First-principles data

Calculations on AuScGe in P6̄2m, No. 189 with DFT-r2SCAN yield a ρλ figure of merit along the worst transport axis of 158 ×10⁻¹⁶ Ω m². Calculations on rhombohedral Bi2Se3 in R-3m with r²SCAN+rVV10 shifted to the HSE06 gap yield a no(589 nm) of 5.83 and an index of refraction for c-polarized light (589 nm) of 4.80. Calculations on ZnPtMgY in F4̄3m, No. 216 with DFT-r2SCAN (remark: metallic, and in good metals electrons carry most of the heat) yield a Pugh ratio (K/G) of 3.24, a longitudinal acoustic velocity of 3.99 km/s, a shear-wave speed cs of 1.87 km/s, a mean sound velocity vm of 2.10 km/s, a Debye temperature TD of 234 K and a minimum lattice thermal conductivity of 0.60 W m⁻¹ K⁻¹. With DFT-r2SCAN, we obtain for TaPuCsO₆ in Imma, No. 74 an electron effective mass of 3.60 m₀.